Computed values

crystal  space group  system  theory  remark  result
Ge  Fd-3m  in biaxial tension in (111), equal strains in the plane, free along its normal  RPBE  not checked against measurements  ideal biaxial strength (first peak of the true stress) 9.69 GPa; engineering biaxial strain at the peak stress 18 %
neutral S atom interacting with a neutral Ta atom in vacuum  -  lowest state found, φ defined by V(r) = (Z_1Z_2e²/4πε_0r)φ(r)  scalar-relativistic r2SCAN  not checked against measurements; lacks spin-orbit coupling, which matters here  screening function (1.5 Å apart) 0.000758; screening function (1.6 Å apart) 0.000248; screening function (1.8 Å apart) -0.000392; screening function (2 Å apart) -0.000684
the gas-phase dissociative electron attachment e⁻ + Ta(NtBu)(OH)3 → Ta(OH)3 + NtBu⁻  -  -  B2GP-PLYP-D3(BJ)//ωB97X-D3(BJ)  not checked against measurements  thermochemical threshold energy at 0 K 5.89 eV
decomposition CO2* → CO* + O* over MnP-structured RhSi (011), Si termination, axes b < a < c  -  -  RPBE//rev-vdW-DF2  not checked against measurements  reaction energy (each species adsorbed separately) 0.41 eV
1 ML H(fcc)/Ru(0001)  -  O atom (in HO2; bonded to O, and to 2 Ru of the surface) of reacted O2 (turned into HO2 (with H from the slab, on Ru)), coverage 0.99 × 10¹⁴ cm⁻²  r2SCAN ΔSCF on r2SCAN+rVV10 geometries  not checked against measurements; other products may be lower  core-level O 1s binding-energy shift (relative to O bonded to 2 H in gaseous H2O, after adding the adsorbate-free surface's work function) -3.55 eV; initial-state part of the O 1s shift (relative to O bonded to 2 H in gaseous H2O, after adding the adsorbate-free surface's work function) 2.80 eV; final-state (screening) part of the O 1s shift (relative to O bonded to 2 H in gaseous H2O, after adding the adsorbate-free surface's work function) -6.35 eV
monoclinic gallium(III) oxide  -  hydrogen interstitial complexed with a hydrogen interstitial, charge 0, Cs symmetry, atom: one of the defect's two H, with 1 H as neighbours  DFT (r2SCAN)  the structure may be metastable in r2SCAN  on-site force constant (stiffest axis, with all other atoms held) 36.9 eV/Å²; on-site force constant (middle axis, with all other atoms held) 3.02 eV/Å²; on-site force constant (softest axis, with all other atoms held) 2.54 eV/Å²; harmonic zero-point energy with H less that with D 74 meV
a-Al2O3 slab with 7.2 surface OH per nm²  -  reaction W(CO)6 → W(CO)5* + CO, 1.11 nm² surface unit cell, gas-phase pressure of 10 Pa  transition-state theory on r2SCAN+rVV10  this method missed its lab check on sticking probabilities; includes a surface proton's move; one patch of a glass that a learned potential made; other bonds change too; the slab has a lower form  log10 of the net rate per site in s⁻¹, ignoring competing reactions (150 °C) -7.8; log10 of the net rate per site in s⁻¹, ignoring competing reactions (250 °C) -6.4; log10 of the net rate per site in s⁻¹, ignoring competing reactions (350 °C) -5.5; log10 of the net rate per site in s⁻¹, ignoring competing reactions (450 °C) -4.8
α-cristobalite SiO2(101) surface with 4.9 single silanol groups per nm²  -  Hf atom (in C10H26HfN3; bonded to 3 N, and to 2 O of the surface) of the adsorbed product of the step O-Hf(NEt2)3* → O-Hf(NHEt)(NEt2)2* + CH2=CH2 (earlier: Hf(NEt2)4 binds at O-H and loses NEt2 as HNEt2), coverage 0.61 × 10¹⁴ cm⁻²  r2SCAN+rVV10  the product may have lower forms  shortest bond length Hf-N 2.02 Å; longest bond length Hf-N 2.11 Å; shortest bond length Hf-O (to the surface) 1.98 Å; longest bond length Hf-O (to the surface) 2.49 Å; height above the adsorbate-free surface's top heavy atom 1.4 Å
rutile phase of TiO2  -  (110) film strained 25% of the way to the lattice of WO2, space group Imma, the ideal rutile cell's axes a ≤ b  PBEsol on r2SCAN+rVV10 geometries  this method missed its lab check  optical permittivity along a 7.08; optical permittivity along b 7.08; optical permittivity along c 8.71
(Gd, H) co-doped rutile TiO2 (1 Ti-site Gd and 1 interstitial H in 8 f.u.)  -  most stable arrangement identified, P1 cell fully relaxed at 0 GPa  DFT (PBEsol)  not checked against measurements  lowest zone-center optical phonon (25-atom cell, no LO-TO splitting) 45 cm-1; highest zone-center optical phonon (25-atom cell, no LO-TO splitting) 3310 cm-1
asymmetric 61.9° grain boundary (1 -5 5)/(-7 -1 1) (Σ17) in CsCl-type NiAl  -  -  LAK + Landauer transport  the same calculation in r2SCAN missed its lab check on pure metals' clean boundaries  specific resistance 0.792 fΩ m²; mean electron reflection probability (incident from the (1 -5 5) grain) 45.9 %; mean electron reflection probability (incident from the (-7 -1 1) grain) 42.9 %; Landauer conductance per area 0.5608 ×10¹⁵ S/m²
diamond(111) with 1 ML of H (one on each surface C atom)  -  band of the rock of CH3 bonded to Si (the lower in wavenumber of 2 such; 2 modes per cell) at the reacting site after the step C-H* + SiMe3(NMe2) → C-SiMe3* + HNMe2, slab model with a cell area of 0.9 nm²  DFT (PBEsol)  not checked against measurements; the product may have lower forms; rough, from few k-points  infrared intensity (per cell, summed over both in-plane directions) 120 km/mol